Simulation summary

At the PBEsol+SOC level, YSi₃ (Pm3̄m) shows an average DOS within approximately ±0.4 eV of the Fermi level of 0.424 states/eV per atom. According to GGA-PBEsol, Ir₂MoIn (P4/mmm) has a V/N of 15.5 Å^3/atom. According to PBEsol+DMFT, Ta2NiPt (Pmm2) (at 2 GPa) has a largest long-lived d-shell local moment in the paramagnetic state of 0.093 μ_B, a largest unscreened (instantaneous) d-shell local moment of 1.059 μ_B and a ratio of the quasiparticle effective mass to the band mass of 1.111. According to CHGNet 0.3.0 (machine-learned potential), PdV₅ (P4/mmm) (+1.6% biaxial strain in the (001) plane, other dimensions held) has a total energy per atom referenced to zero strain of 7.866 meV atom⁻¹ and a mean in-plane stress (negative in compression) of 5.405 GPa. According to PBE0, C₁₂H₆N₂O₂S (P2₁/c) (at 4 GPa) has a calculated smallest valence-to-conduction band gap at the same k-point of 3.723 eV. At the rev-vdW-DF2 level, PbC₂O₄ (C2/c) (+1.6% biaxial strain in the (010) plane) (remark: doubtful) shows an electron effective mass of 3.14 m_e. At the r²SCAN level, 33R-SiC (+2.4% biaxial strain in the (10-10) plane, other dimensions held) shows an electron effective mass of 0.48 m_e. In experiments on unstrained SiC (phase not stated), the electron mass is 0.6 m_e (mean value). According to GGA-PBEsol, BiNiNb₂ (P2₁/m) (+0.5% biaxial strain in the (010) plane) has an average DOS within approximately ±0.2 eV of the Fermi level of 0.835 states/eV per atom, a total energy per atom referenced to zero strain of 0.294 meV atom⁻¹ and a mean in-plane stress (negative in compression) of 0.454 GPa.